DFT results

formula & symmetry & system & functional & remark & result \\
\hline
phosphosilicate glass with one P to eight Si (modelled as Si32P4O74) & - & reaction P-O + H2 → P-H + H-O of one molecule with one P-O bond, at one 1.57 Å bond picked as typical, with the attacked P bonded to 4 O, and the leaving O to 1 P and 1 Si at an angle of 153° to the bond & r2SCAN+rVV10 & the glass is a bond-switching model & zero-point correction to the energy of the molecule beside the bond before it reacts (relative to the free gas and the empty glass) 0.07 eV; zero-point correction to the reaction energy (from the free gas and the empty glass) 0.30 eV \\
tetragonal (P42/nmc) HfO2 with Ba on 3.12% of the cation sites and Nb on 6.25% of the cation sites & - & stress-free, one quasi-random Hf29Nb2BaO64 cell & hybrid DFT (HSE06) & the same calculation in r2SCAN+rVV10 missed its lab check; the tetragonal cell is distorted, and is tetragonal only on average & mean static permittivity (at fixed strain) 30.4; lowest principal static permittivity (at fixed strain) 22.1; middle principal static permittivity (at fixed strain) 31.9; highest principal static permittivity (at fixed strain) 37.4 \\
Pca2₁ ZrO2 with 3.12% Sr on cation sites, compensated by vacancies on 1.56% of O sites & - & -3% biaxially strained (111) film, disorder represented by a single Zr31SrO63 SQS, concerted polarization flip via Pbcm as the oxygens pass between cations from one side of their plane to the other & DFT (r2SCAN) & the same calculation in r2SCAN+rVV10 missed its lab check; real films switch at far lower fields & intrinsic coercive field from the path's steepest slope (forward) 13.3 MV/cm; intrinsic coercive field from the path's steepest slope (backward) 16.1 MV/cm \\
gaseous WF6 & - & name: tungsten hexafluoride & ωB97M-V without VV10//ωB97X-D3(BJ) & not checked against measurements & mean static electronic polarizability 6.86 Å³ \\
monoclinic Ga2O3 & - & hydrogen–lithium complex (H_{i}–Li_{Ga}), defect charge +1, Ga site with coordination number 4, local symmetry Cs & RPBE at r2SCAN's lattice & further local modes may be missing & bond length H-O (at the defect) 0.975 Å; distance H···O (to the nearest acceptor that the defect's H faces) 2.176 Å \\
Pca2₁ Hf0.5Zr0.5O2 with 12.5% Bi on cation sites, compensated by vacancies on 3.12% of O sites & - & zero external stress, single Hf14Zr14Bi4O62 SQS cell, lowest-lying free (unconstrained) switching path found, 32-f.u. cell & r2SCAN+rVV10 & - & volume per cation site (at the transition state) 34.74 Å³; calculated band gap (at the transition state) 2.97 eV \\
monoclinic HfO2 & P21/c & Al on Hf's site, charge 0, spin 1/2, about C1 symmetry, nucleus: O with 3 Hf at 2.04 to 2.17 Å, 2.74 Å from the atom with the most spin & r2SCAN on HSE06 geometries & a lower, rearranged state exists & quadrupole coupling eQVzz/h of ¹⁷O 1.14 MHz; net spin on the atom (in its Voronoi cell) 0.054 electrons \\
bare Mo(110) surface & - & reaction Mo(CO)6 → Mo(CO)5* + CO* at a full inhibitor layer of 2,2,6,6-tetramethyl-3,5-heptanedione (enol) (bound by Hthd → C11H19O2* + ½ H2; 1.3 per nm²), less one molecule per cell,, 10 Pa gas pressure, 1.54 nm² cell & transition-state theory on rev-vdW-DF2//r2SCAN+rVV10 & not checked against measurements; from a constrained structure, not a true saddle; with estimated vibrations & log10 of the rate constant of the reaction from the adsorbed state in s⁻¹ (250 °C) 12.2 \\
a-InGaZnO4 at a low density of 5.53 g/cm³ & - & Zn atom (bonded to 4 O; 3.23 Å from the defect) at an O vacancy holding one H (charge -1; as H on metal; the missing O was bonded to 2 In and 1 Zn; nearest metals Zn at 1.7 Å, In at 1.7 Å, In at 2.3 Å, Zn at 3.2 Å and In at 3.3 Å) & DFT (r2SCAN) & not checked against measurements; a learned potential made the glass; metals trap two of the electrons, and in HSE06 such forms are almost never as stable as charge +1; without the cell's charged background, about 0.2 eV higher per unit of positive charge; with the core hole its sign may differ & initial-state Zn 1s binding-energy shift (relative to its element's mean in the defect-free film) 0.01 eV; initial-state Zn 1s binding-energy shift (relative to the same atom without the defect) -0.12 eV \\
OH adsorbed on Si-terminated tetragonal MoSi2(112) & - & - & rev-vdW-DF2 & - & shortest bond from adsorbate O to surface Si 1.67 Å; O-H bond length within the adsorbate 0.97 Å \\
gaseous CF2=C=CF2 & - & name: tetrafluoroallene & CCSD(T)//ωB97X-D3(BJ) & - & vertical ionization energy 11.24 eV; adiabatic ionization energy 10.22 eV; adiabatic electron affinity 0.51 eV \\
gaseous Rh(Me-amd)(CO)⁻ & - & doublet, anion of: carbonyl(N,N'-dimethylacetamidinato)rhodium & ωB97X-D3(BJ) & - & zero-point energy 3.743 eV \\
anatase (TiO2) & - & nickel substitutional on titanium (NiTi), most stable configuration of each charge state & hybrid DFT (HSE06) & the supercell may bias an open shell's anisotropy; not checked against measurements & slope of the formation energy with tensile biaxial strain in the (001) plane (charge -2, Fermi level at the valence band top) -175 meV/%; slope of the formation energy with tensile strain under uniaxial stress along [100] (charge -2, Fermi level at the valence band top) -70 meV/% \\
the gas-phase dissociative electron attachment e⁻ + SiF(SH) → Si(SH) + F⁻ & - & - & ωB97M-V//ωB97X-D3(BJ) & not checked against measurements & thermochemical threshold energy at 0 K 2.87 eV \\
amorphous In-Ga-Zn oxide (In:Ga:Zn = 2:1:3) & - & Zn atom (bonded to 4 O; 3.79 Å from the defect) at interstitial H (charge -1; as H on metal; nearest metals Ga at 1.7 Å, Zn at 2.0 Å, Zn at 2.4 Å, Zn at 2.8 Å and Zn at 3.2 Å) & DFT (r2SCAN) & not checked against measurements; a learned potential made the glass; usually not the lowest form at this charge; without the cell's charged background, about 0.2 eV higher per unit of positive charge; with the core hole its sign may differ & initial-state Zn 1s binding-energy shift (relative to its element's mean in the defect-free film) -0.12 eV; initial-state Zn 1s binding-energy shift (relative to the same atom without the defect) -0.02 eV \\
gas-phase ligand exchange between MoO2Br2 and BCl3 to form MoO2BrCl and BBrCl2 & - & - & CCSD(T)//ωB97X-D3(BJ) & not checked against measurements & reaction enthalpy at 298 K 16.7 kJ/mol \\